1. a-Ti45Si30C25, melt-quench model: DFT (PBEsol) (remark: some light atoms bonded to each other; a learned potential made the glass) min. C–C NN distance 1.35 Å, d_min(C–Si) 1.83 Å, d_min(C–Ti) 1.96 Å, min. Si–Si NN distance 2.29 Å, d_min(Si–Ti) 2.38 Å, min. Ti–Ti NN distance 2.58 Å
2. amorphous Ti36Si54C10, melt-quenched: DFT (PBEsol) (remark: some light atoms bonded to each other; a learned potential made the glass) min. C–C NN distance 1.42 Å, d_min(C–Ti) 2.00 Å, d_min(C–Si) 1.84 Å, min. Ti–Ti NN distance 2.69 Å, d_min(Ti–Si) 2.39 Å, min. Si–Si NN distance 2.30 Å